| crystal | symmetry | case | theory | energy relative to the unstrained cell [meV/atom] | mean in-plane stress, positive in tension [GPa] |
|---|---|---|---|---|---|
| orthorhombic HfWSbP | Imm2 | +2.4% biaxial strain in the (001) plane, other dimensions held | DFT-PBE | 23.98 | 8.068 |
| Mn6RuPdN2 | P4/mmm | +1.5% biaxial strain in the (001) plane | SevenNet-0 (machine-learned potential) | 1.520 | 1.280 |